Crystal, Theory, Remark, Log10 of the forward rate constant in s⁻¹ (200 °C), Log10 of the forward rate constant in s⁻¹ (300 °C), Log10 of the forward rate constant in s⁻¹ (400 °C), "Log10 of the backward rate constant in s⁻¹ (300 °C, per site at unit coverages)"
bond scission of adsorbed MoF₃ that gives MoF₂* and F* on molybdenum (110), harmonic transition-state theory on r2SCAN+rVV10//rev-vdW-DF2, the same calculation in rev-vdW-DF2 missed its lab check on barriers, 9.2, 9.8, 10.2, 5.3
the reaction CH3CHC(O)CHCCHCHC* → CH3CHC(O)CHC* + CHCHC* on Ru(0001), harmonic transition-state theory on optB88-vdW//rev-vdW-DF2, the same calculation in rev-vdW-DF2 missed its lab check on barriers, 2.0, 4.0, 5.4, 5.5